Calculated properties

YGaN2 in R-3m, rhombohedral
functional: DFT-PBEsol
heat of formation: -0.94 eV atom⁻¹

SnFCl in P4/nmm, tetragonal
functional: DFT (LDA)
computed band gap: 2.23 eV